Simulation summary

Q: What does ωB97M-V/SMD//B3LYP-D4 give for the fourth intermediate in the aqueous cleavage of the Si-N bond of SiF3-NHSi(CH3)3 (a cluster model of SiCN) by water (helped by H3PO4) (3 further explicit waters, etchant at 1 mol/L, associative path; at this point: adduct)?
A: The Wiberg bond index of the Si–N bond to the leaving group is 0.56, the IAO charge on the central Si atom is 1.98 e, the q_IAO(leaving N) is -0.94 e and the WBI(Si–O, new bond) is 0.74.